DFT results

r2SCAN run on NiTaAs in Pnma, no. 62, neutral Ni vacancy defect (Vac_Ni), Ni-rich finished: energy of formation = 0.2 eV
r2SCAN+rVV10 run on chalcopyrite InCuTe2, neutral Te vacancy defect (Vac_Te), Te-rich finished: energy of formation = 2.2 eV
r2SCAN run on In8RhLa2 in P4/mmm, no. 123, neutral Rh vacancy defect (Vac_Rh), Rh-rich finished: energy of formation = 2.2 eV
r2SCAN run on perovskite GaGdO3, neutral O vacancy defect (Vac_O), 4c position, (x, y, z) = (0.47, 0.25, 0.6), oxygen-rich environment finished: energy of formation = 5.8 eV
r2SCAN run on Co7W in P-6m2, no. 187, neutral W vacancy defect (Vac_W), W-rich finished: energy of formation = 0.9 eV
r2SCAN+U run on distorted infinite-layer FeCaO2, neutral O vacancy defect (Vac_O), O-rich finished: energy of formation = 5.7 eV
r2SCAN run on lacunar spinel Ta4GaSe8, neutral Ga vacancy defect (Vac_Ga), Ga-rich (remark: Another defect let the crystal relax to a form that is 6 meV per atom lower, so the crystal may be unstable, though in a metal so small a gain may come from the sampling of k-points) finished: energy of formation = 0.8 eV
r2SCAN run on In3Ca9O2 in C2/m, no. 12, neutral In vacancy defect (Vac_In), 4i site at (0.16, 0, 0.66), In-rich conditions finished: energy of formation = 2.2 eV